DFT results

Crystal & System & Method & Remark & Energy of the slab's lowest unoccupied state relative to the vacuum level after reaction and removal of any gas-phase product [eV] \\
\hline
Si(100)-(2×1):H (one H per dimer atom) & reaction Si-H* + InMe2(dmp) → Si-InMe(dmp)* + CH4 (ligand exchange on a hydrogen-ended surface; dmp = 3-dimethylaminopropyl), 1.18 nm² cell & HSE06-D3(BJ)//r²SCAN+rVV10 & its k-points omit Γ, so the gap may be too wide & -2.49 \\
α-cristobalite SiO2(101) with 4.9 single silanols per nm² & reaction Sn-O-H* + SiCl4 → Sn-O-SiCl3* + HCl (next cycle's ligand exchange; following O-H* + SnCl4 → O-SnCl3* + HCl and then O-SnCl3* + H2O → O-SnCl2(OH)* + HCl and then O-SnCl2(OH)* + H2O → O-SnCl(OH)2* + HCl and then O-SnCl(OH)2* + H2O → O-Sn(OH)3* + HCl; the grafted Sn is bonded to one O and one OH of the surface), 1.63 nm² cell & HSE06-D3(BJ)//r²SCAN+rVV10 & the starting surface has a lower form & -2.97 \\